{"compound": "bare copper(111)", "system": "reaction Ru(EtCp)2 → Ru(EtCp)* + EtCp* (Ru(EtCp)2 = bis(ethylcyclopentadienyl)ruthenium) at a full inhibitor layer of butylamine (bound by BuNH2 → C4H10N* + ½ H2; 6.1 per nm²), less one molecule per cell,, surface cell area 1.48 nm², p = 10 Pa", "method": "transition-state theory on optB88-vdW//r2SCAN+rVV10", "remark": "not checked against measurements; from a constrained structure, not a true saddle; the final products' energy is unknown; the inhibitors move aside, over an unknown barrier; with estimated vibrations", "log10 of the net rate per site in s⁻¹ at 150 °C, ignoring competing reactions": -64.7, "log10 of the net rate per site in s⁻¹ at 250 °C, ignoring competing reactions": -52.5, "log10 of the net rate per site in s⁻¹ at 350 °C, ignoring competing reactions": -44.1}